{"compound": "BaN8OSi6", "space_group": "Imm2, #44", "system": "holes", "method": "r²SCAN + SOC", "Seebeck coefficient at 900 K and a carrier concentration of 1e+18 cm⁻³ [μV/K]": 821, "Seebeck coefficient at 900 K and a carrier concentration of 1e+19 cm⁻³ [μV/K]": 623, "Seebeck coefficient at 900 K and a carrier concentration of 1e+20 cm⁻³ [μV/K]": 424, "Seebeck coefficient at 900 K and a carrier concentration of 1e+21 cm⁻³ [μV/K]": 227}
{"compound": "B6O18Sr7Zr", "space_group": "R-3, #148", "system": "conduction-band electrons", "method": "r²SCAN + SOC", "Seebeck coefficient at 900 K and a carrier concentration of 1e+18 cm⁻³ [μV/K]": -712, "Seebeck coefficient at 900 K and a carrier concentration of 1e+19 cm⁻³ [μV/K]": -514, "Seebeck coefficient at 900 K and a carrier concentration of 1e+20 cm⁻³ [μV/K]": -316, "Seebeck coefficient at 900 K and a carrier concentration of 1e+21 cm⁻³ [μV/K]": -122}
{"compound": "GeS4Sc2", "space_group": "Pnma, #62", "system": "conduction-band electrons", "method": "r²SCAN + SOC", "Seebeck coefficient at 900 K and a carrier concentration of 1e+18 cm⁻³ [μV/K]": -710, "Seebeck coefficient at 900 K and a carrier concentration of 1e+19 cm⁻³ [μV/K]": -514, "Seebeck coefficient at 900 K and a carrier concentration of 1e+20 cm⁻³ [μV/K]": -318, "Seebeck coefficient at 900 K and a carrier concentration of 1e+21 cm⁻³ [μV/K]": -138}
{"compound": "Li4O5W", "space_group": "P-1, #2", "system": "holes", "method": "r²SCAN + SOC", "Seebeck coefficient at 900 K and a carrier concentration of 1e+18 cm⁻³ [μV/K]": 862, "Seebeck coefficient at 900 K and a carrier concentration of 1e+19 cm⁻³ [μV/K]": 664, "Seebeck coefficient at 900 K and a carrier concentration of 1e+20 cm⁻³ [μV/K]": 466, "Seebeck coefficient at 900 K and a carrier concentration of 1e+21 cm⁻³ [μV/K]": 268}
{"compound": "Ag2B2SSe3", "space_group": "C2, #5", "system": "conduction-band electrons", "method": "r²SCAN + SOC", "Seebeck coefficient at 900 K and a carrier concentration of 1e+18 cm⁻³ [μV/K]": -521, "Seebeck coefficient at 900 K and a carrier concentration of 1e+19 cm⁻³ [μV/K]": -328, "Seebeck coefficient at 900 K and a carrier concentration of 1e+20 cm⁻³ [μV/K]": -173, "Seebeck coefficient at 900 K and a carrier concentration of 1e+21 cm⁻³ [μV/K]": -112}
{"compound": "YO(NO3)", "space_group": "Pcca", "system": "electrons", "method": "HSE06 + SOC", "remark": "The electrons are so heavy that they may hop rather than move in bands, which the calculation assumes", "Seebeck coefficient at 900 K and a carrier concentration of 1e+18 cm⁻³ [μV/K]": -850, "Seebeck coefficient at 900 K and a carrier concentration of 1e+19 cm⁻³ [μV/K]": -651, "Seebeck coefficient at 900 K and a carrier concentration of 1e+20 cm⁻³ [μV/K]": -453, "Seebeck coefficient at 900 K and a carrier concentration of 1e+21 cm⁻³ [μV/K]": -253}
{"compound": "Na3RhCl6", "space_group": "P-31c", "system": "holes", "method": "HSE06 + SOC", "remark": "The holes are so heavy that they may hop rather than move in bands, which the calculation assumes", "Seebeck coefficient at 900 K and a carrier concentration of 1e+18 cm⁻³ [μV/K]": 833, "Seebeck coefficient at 900 K and a carrier concentration of 1e+19 cm⁻³ [μV/K]": 634, "Seebeck coefficient at 900 K and a carrier concentration of 1e+20 cm⁻³ [μV/K]": 436, "Seebeck coefficient at 900 K and a carrier concentration of 1e+21 cm⁻³ [μV/K]": 237}
{"compound": "AgF5Pt", "space_group": "C2/c, #15", "system": "holes", "method": "r²SCAN + SOC", "remark": "The undoped crystal's own electrons and holes change the coefficient by 10 μV/K or more up to 10²⁰ per cm³ at 600 K and up to 10²¹ at 900 K, and the second set's often at heavier doping and lower temperature too. Those values, of which some even have their sign reversed, hang on the gap, and on giving electrons and holes the same relaxation time. r2SCAN usually makes a gap too narrow. HSE06 gives these bands a gap of 1.82 eV; The holes are so heavy that they may hop rather than move in bands, which the calculation assumes", "Seebeck coefficient at 900 K and a carrier concentration of 1e+18 cm⁻³ [μV/K]": -330, "Seebeck coefficient at 900 K and a carrier concentration of 1e+19 cm⁻³ [μV/K]": -325, "Seebeck coefficient at 900 K and a carrier concentration of 1e+20 cm⁻³ [μV/K]": -234, "Seebeck coefficient at 900 K and a carrier concentration of 1e+21 cm⁻³ [μV/K]": 177}
{"compound": "NaPPdS4", "space_group": "I4/mcm, #140", "system": "conduction-band electrons", "method": "HSE06 + SOC", "Seebeck coefficient at 900 K and a carrier concentration of 1e+18 cm⁻³ [μV/K]": -688, "Seebeck coefficient at 900 K and a carrier concentration of 1e+19 cm⁻³ [μV/K]": -489, "Seebeck coefficient at 900 K and a carrier concentration of 1e+20 cm⁻³ [μV/K]": -294, "Seebeck coefficient at 900 K and a carrier concentration of 1e+21 cm⁻³ [μV/K]": -113}
{"compound": "SScSe", "space_group": "P-1, #2", "system": "holes", "method": "HSE06 + SOC", "Seebeck coefficient at 900 K and a carrier concentration of 1e+18 cm⁻³ [μV/K]": 681, "Seebeck coefficient at 900 K and a carrier concentration of 1e+19 cm⁻³ [μV/K]": 483, "Seebeck coefficient at 900 K and a carrier concentration of 1e+20 cm⁻³ [μV/K]": 288, "Seebeck coefficient at 900 K and a carrier concentration of 1e+21 cm⁻³ [μV/K]": 115}
{"compound": "pyrochlore-type lanthanum zirconate", "system": "holes", "method": "r²SCAN + SOC", "Seebeck coefficient at 900 K and a carrier concentration of 1e+18 cm⁻³ [μV/K]": 822, "Seebeck coefficient at 900 K and a carrier concentration of 1e+19 cm⁻³ [μV/K]": 624, "Seebeck coefficient at 900 K and a carrier concentration of 1e+20 cm⁻³ [μV/K]": 425, "Seebeck coefficient at 900 K and a carrier concentration of 1e+21 cm⁻³ [μV/K]": 227}
{"compound": "Al3Ba3P5", "space_group": "R-3c, #167", "system": "conduction-band electrons", "method": "r²SCAN + SOC", "Seebeck coefficient at 900 K and a carrier concentration of 1e+18 cm⁻³ [μV/K]": -716, "Seebeck coefficient at 900 K and a carrier concentration of 1e+19 cm⁻³ [μV/K]": -518, "Seebeck coefficient at 900 K and a carrier concentration of 1e+20 cm⁻³ [μV/K]": -320, "Seebeck coefficient at 900 K and a carrier concentration of 1e+21 cm⁻³ [μV/K]": -129}
{"compound": "MgSe7Y4", "space_group": "Cm, #8", "system": "conduction-band electrons", "method": "r²SCAN + SOC", "remark": "The undoped crystal's own electrons and holes change the coefficient by 10 μV/K or more up to 10¹⁸ per cm³ at 900 K, and the second set's often at heavier doping and lower temperature too. Those values hang on the gap, and on giving electrons and holes the same relaxation time. r2SCAN usually makes a gap too narrow. HSE06 gives these bands a gap of 1.31 eV", "Seebeck coefficient at 900 K and a carrier concentration of 1e+18 cm⁻³ [μV/K]": -535, "Seebeck coefficient at 900 K and a carrier concentration of 1e+19 cm⁻³ [μV/K]": -387, "Seebeck coefficient at 900 K and a carrier concentration of 1e+20 cm⁻³ [μV/K]": -193}
{"compound": "Ba2F10Mg3", "space_group": "C2/m, #12", "system": "conduction-band electrons", "method": "r²SCAN + SOC", "Seebeck coefficient at 900 K and a carrier concentration of 1e+18 cm⁻³ [μV/K]": -552, "Seebeck coefficient at 900 K and a carrier concentration of 1e+19 cm⁻³ [μV/K]": -355, "Seebeck coefficient at 900 K and a carrier concentration of 1e+20 cm⁻³ [μV/K]": -170}
{"compound": "AsAuNa2", "space_group": "Cmcm, #63", "system": "holes", "method": "r²SCAN + SOC", "remark": "The undoped crystal's own electrons and holes change the coefficient by 10 μV/K or more up to 10¹⁹ per cm³ at 600 K and up to 10¹⁹ at 900 K, and the second set's often at heavier doping and lower temperature too. Those values, of which some even have their sign reversed, hang on the gap, and on giving electrons and holes the same relaxation time. r2SCAN usually makes a gap too narrow. HSE06 gives these bands a gap of 0.69 eV", "Seebeck coefficient at 900 K and a carrier concentration of 1e+18 cm⁻³ [μV/K]": -78, "Seebeck coefficient at 900 K and a carrier concentration of 1e+19 cm⁻³ [μV/K]": 147, "Seebeck coefficient at 900 K and a carrier concentration of 1e+20 cm⁻³ [μV/K]": 268, "Seebeck coefficient at 900 K and a carrier concentration of 1e+21 cm⁻³ [μV/K]": 100}
{"compound": "HfW2O8 (hafnium tungstate)", "space_group": "P-3m1, #164", "system": "conduction-band electrons", "method": "HSE06 + SOC", "Seebeck coefficient at 900 K and a carrier concentration of 1e+18 cm⁻³ [μV/K]": -678, "Seebeck coefficient at 900 K and a carrier concentration of 1e+19 cm⁻³ [μV/K]": -480, "Seebeck coefficient at 900 K and a carrier concentration of 1e+20 cm⁻³ [μV/K]": -288, "Seebeck coefficient at 900 K and a carrier concentration of 1e+21 cm⁻³ [μV/K]": -128}
{"compound": "orthorhombic silver sulfate", "system": "conduction-band electrons", "method": "r²SCAN + SOC", "Seebeck coefficient at 900 K and a carrier concentration of 1e+18 cm⁻³ [μV/K]": -542, "Seebeck coefficient at 900 K and a carrier concentration of 1e+19 cm⁻³ [μV/K]": -345, "Seebeck coefficient at 900 K and a carrier concentration of 1e+20 cm⁻³ [μV/K]": -162}
{"compound": "Ca2Ge (dicalcium germanide)", "space_group": "Pnma, #62", "system": "conduction-band electrons", "method": "HSE06 + SOC", "Seebeck coefficient at 900 K and a carrier concentration of 1e+18 cm⁻³ [μV/K]": -403, "Seebeck coefficient at 900 K and a carrier concentration of 1e+19 cm⁻³ [μV/K]": -404, "Seebeck coefficient at 900 K and a carrier concentration of 1e+20 cm⁻³ [μV/K]": -235, "Seebeck coefficient at 900 K and a carrier concentration of 1e+21 cm⁻³ [μV/K]": -110}
{"compound": "NaInW2O8 (sodium indium tungstate)", "space_group": "P2/c, #13", "system": "conduction-band electrons", "method": "HSE06 + SOC", "remark": "The electrons are so heavy that they may hop rather than move in bands, which the calculation assumes", "Seebeck coefficient at 900 K and a carrier concentration of 1e+18 cm⁻³ [μV/K]": -825, "Seebeck coefficient at 900 K and a carrier concentration of 1e+19 cm⁻³ [μV/K]": -626, "Seebeck coefficient at 900 K and a carrier concentration of 1e+20 cm⁻³ [μV/K]": -428, "Seebeck coefficient at 900 K and a carrier concentration of 1e+21 cm⁻³ [μV/K]": -226}
{"compound": "CsCl-type RuTi", "system": "conduction-band electrons", "method": "HSE06 + SOC", "Seebeck coefficient at 900 K and a carrier concentration of 1e+18 cm⁻³ [μV/K]": 7, "Seebeck coefficient at 900 K and a carrier concentration of 1e+19 cm⁻³ [μV/K]": 7, "Seebeck coefficient at 900 K and a carrier concentration of 1e+20 cm⁻³ [μV/K]": 6, "Seebeck coefficient at 900 K and a carrier concentration of 1e+21 cm⁻³ [μV/K]": 4}
{"compound": "Cd2OS", "space_group": "Cm", "system": "holes", "method": "r²SCAN + SOC", "remark": "The undoped crystal's own electrons and holes change the coefficient by 10 μV/K or more up to 10¹⁸ per cm³ at 600 K and up to 10¹⁹ at 900 K, and the second set's often at heavier doping and lower temperature too. Those values, of which some even have their sign reversed, hang on the gap, and on giving electrons and holes the same relaxation time. r2SCAN usually makes a gap too narrow. HSE06 gives these bands a gap of 1.19 eV", "Seebeck coefficient at 900 K and a carrier concentration of 1e+18 cm⁻³ [μV/K]": -182, "Seebeck coefficient at 900 K and a carrier concentration of 1e+19 cm⁻³ [μV/K]": 343, "Seebeck coefficient at 900 K and a carrier concentration of 1e+20 cm⁻³ [μV/K]": 325, "Seebeck coefficient at 900 K and a carrier concentration of 1e+21 cm⁻³ [μV/K]": 142}
{"compound": "Hg4BeSe5", "space_group": "I-4", "system": "holes", "method": "r²SCAN + SOC", "remark": "The undoped crystal's own electrons and holes change the coefficient by 10 μV/K or more up to 10¹⁹ per cm³ at 300 K, up to 10¹⁹ at 600 K and up to 10²⁰ at 900 K, and the second set's often at heavier doping and lower temperature too. Those values, of which some even have their sign reversed, hang on the gap, and on giving electrons and holes the same relaxation time. r2SCAN usually makes a gap too narrow. HSE06 gives these bands a gap of 0.50 eV", "Seebeck coefficient at 900 K and a carrier concentration of 1e+18 cm⁻³ [μV/K]": -76, "Seebeck coefficient at 900 K and a carrier concentration of 1e+19 cm⁻³ [μV/K]": 3, "Seebeck coefficient at 900 K and a carrier concentration of 1e+20 cm⁻³ [μV/K]": 248, "Seebeck coefficient at 900 K and a carrier concentration of 1e+21 cm⁻³ [μV/K]": 126}
{"compound": "anti-PbCl2-type cesium sulfide", "system": "conduction-band electrons", "method": "r²SCAN + SOC", "Seebeck coefficient at 900 K and a carrier concentration of 1e+18 cm⁻³ [μV/K]": -572, "Seebeck coefficient at 900 K and a carrier concentration of 1e+19 cm⁻³ [μV/K]": -377, "Seebeck coefficient at 900 K and a carrier concentration of 1e+20 cm⁻³ [μV/K]": -200, "Seebeck coefficient at 900 K and a carrier concentration of 1e+21 cm⁻³ [μV/K]": -61}
{"compound": "InO6SbZn2", "space_group": "R3, #146", "system": "conduction-band electrons", "method": "r²SCAN + SOC", "Seebeck coefficient at 900 K and a carrier concentration of 1e+18 cm⁻³ [μV/K]": -450, "Seebeck coefficient at 900 K and a carrier concentration of 1e+19 cm⁻³ [μV/K]": -256, "Seebeck coefficient at 900 K and a carrier concentration of 1e+20 cm⁻³ [μV/K]": -97}
{"compound": "Ba2SnSe2S2", "space_group": "P21/m", "system": "electrons", "method": "HSE06 + SOC", "Seebeck coefficient at 900 K and a carrier concentration of 1e+18 cm⁻³ [μV/K]": -605, "Seebeck coefficient at 900 K and a carrier concentration of 1e+19 cm⁻³ [μV/K]": -409, "Seebeck coefficient at 900 K and a carrier concentration of 1e+20 cm⁻³ [μV/K]": -232, "Seebeck coefficient at 900 K and a carrier concentration of 1e+21 cm⁻³ [μV/K]": -103}
{"compound": "Ga6O14Sr5", "space_group": "P2_1/c, #14", "system": "holes", "method": "r²SCAN + SOC", "remark": "The holes are so heavy that they may hop rather than move in bands, which the calculation assumes", "Seebeck coefficient at 900 K and a carrier concentration of 1e+18 cm⁻³ [μV/K]": 811, "Seebeck coefficient at 900 K and a carrier concentration of 1e+19 cm⁻³ [μV/K]": 613, "Seebeck coefficient at 900 K and a carrier concentration of 1e+20 cm⁻³ [μV/K]": 414, "Seebeck coefficient at 900 K and a carrier concentration of 1e+21 cm⁻³ [μV/K]": 216}
{"compound": "Au2CaF12", "space_group": "C2, #5", "system": "conduction-band electrons", "method": "HSE06 + SOC", "remark": "The electrons are so heavy that they may hop rather than move in bands, which the calculation assumes", "Seebeck coefficient at 900 K and a carrier concentration of 1e+18 cm⁻³ [μV/K]": -832, "Seebeck coefficient at 900 K and a carrier concentration of 1e+19 cm⁻³ [μV/K]": -634, "Seebeck coefficient at 900 K and a carrier concentration of 1e+20 cm⁻³ [μV/K]": -436, "Seebeck coefficient at 900 K and a carrier concentration of 1e+21 cm⁻³ [μV/K]": -237}
{"compound": "Ca2O8W3", "space_group": "Cm, #8", "system": "conduction-band electrons", "method": "HSE06 + SOC", "Seebeck coefficient at 900 K and a carrier concentration of 1e+18 cm⁻³ [μV/K]": -812, "Seebeck coefficient at 900 K and a carrier concentration of 1e+19 cm⁻³ [μV/K]": -614, "Seebeck coefficient at 900 K and a carrier concentration of 1e+20 cm⁻³ [μV/K]": -415, "Seebeck coefficient at 900 K and a carrier concentration of 1e+21 cm⁻³ [μV/K]": -212}
{"compound": "BaAu2SiS4", "space_group": "I222", "system": "holes", "method": "r²SCAN + SOC", "Seebeck coefficient at 900 K and a carrier concentration of 1e+18 cm⁻³ [μV/K]": 562, "Seebeck coefficient at 900 K and a carrier concentration of 1e+19 cm⁻³ [μV/K]": 366, "Seebeck coefficient at 900 K and a carrier concentration of 1e+20 cm⁻³ [μV/K]": 179, "Seebeck coefficient at 900 K and a carrier concentration of 1e+21 cm⁻³ [μV/K]": 51}
{"compound": "Be2MgS3", "space_group": "Cc, #9", "system": "conduction-band electrons", "method": "HSE06 + SOC", "Seebeck coefficient at 900 K and a carrier concentration of 1e+18 cm⁻³ [μV/K]": -552, "Seebeck coefficient at 900 K and a carrier concentration of 1e+19 cm⁻³ [μV/K]": -357, "Seebeck coefficient at 900 K and a carrier concentration of 1e+20 cm⁻³ [μV/K]": -190}
{"compound": "Ca2SSe", "space_group": "R-3m, #166", "system": "conduction-band electrons", "method": "r²SCAN + SOC", "Seebeck coefficient at 900 K and a carrier concentration of 1e+18 cm⁻³ [μV/K]": -644, "Seebeck coefficient at 900 K and a carrier concentration of 1e+19 cm⁻³ [μV/K]": -446, "Seebeck coefficient at 900 K and a carrier concentration of 1e+20 cm⁻³ [μV/K]": -252, "Seebeck coefficient at 900 K and a carrier concentration of 1e+21 cm⁻³ [μV/K]": -94}
{"compound": "RbCaBr3", "space_group": "Pnma", "system": "electrons", "method": "r²SCAN + SOC", "Seebeck coefficient at 900 K and a carrier concentration of 1e+18 cm⁻³ [μV/K]": -615, "Seebeck coefficient at 900 K and a carrier concentration of 1e+19 cm⁻³ [μV/K]": -421, "Seebeck coefficient at 900 K and a carrier concentration of 1e+20 cm⁻³ [μV/K]": -253, "Seebeck coefficient at 900 K and a carrier concentration of 1e+21 cm⁻³ [μV/K]": -132}